Computed values

formula, space group, system, functional, E(compound) − E(competing-phase mixture) in PBEsol [meV/atom]
rhombohedral V₂SrBa₂O₈, R-3m, compare: mixture, PBEsol against the same mixture, 15
LiLu5Ti2O12, P21/c, compare: mixture, PBEsol against the same mixture, 40
rhombohedral sodium lutetium sulfide, R-3m, compare: mixture, PBEsol against the same mixture, -163
monoclinic SnSc₂Rb₂Se₅, P2₁/m, compare: mixture, PBEsol against the same mixture, 28
orthorhombic Cu₂RbBr₃, Cmcm, compare: mixture, PBEsol against the same mixture, 4
C-type aluminium metaphosphate, Cc, compare: mixture, PBEsol against the same mixture, -90
orthorhombic Be₂LiNaN₂, Aea2, compare: mixture, PBEsol against the same mixture, 25
tetragonal BaBeO₄H₄, I4cm, compare: mixture, PBEsol against the same mixture, 37
Al3B2P3O12(PO4)2, I-4, compare: mixture, PBEsol against the same mixture, 23
trigonal La₂NaPS₂, P-3m1, compare: mixture, PBEsol against the same mixture, 4
triclinic Re₃CuLi₂O₁₂, P-1, compare: mixture, PBEsol against the same mixture, 21
monoclinic calcium monoaluminate, P2₁/m, compare: mixture, PBEsol against the same mixture, -41